α-quartz SiO2 (P3221), N on O's site next to N on O's site, charge +1, spin 1/2, about C1 symmetry, nucleus: O with 2 Si at 1.59 to 1.63 Å, 2.74 Å from the atom with the most spin by r2SCAN on HSE06 geometries -> ¹⁷O quadrupole coupling constant -5.12 MHz, Voronoi atomic spin population ρ 0.014 electrons
monoclinic hafnium(IV) oxide (P2_1/c), B_i defect, charge 0, spin 1/2, about C1 symmetry, nucleus: O with 1 B at 1.50 Å and 3 Hf at 2.11 to 2.35 Å, 1.5 Å from the atom with the most spin by hybrid DFT (HSE06) (remark: this charge is never the stable one; the sign means little, as η is near 1) -> ¹⁷O quadrupole coupling constant -3.58 MHz, η 0.92